First-principles data

At the HSE06 level, BaMn2P2 (001) (No. 139) (terminated by a half-occupied layer of Ba, with P beneath, from the bulk band edges) (remark: The ionisation energy lies outside the usual range, so it may be wrong) shows an EA of 0.41 eV. At the HSE06 level, the (10-11) surface of Sr3CaRhO6 (R-3c) (ending in Sr over O, from the bulk band edges) shows an EA of 3.26 eV.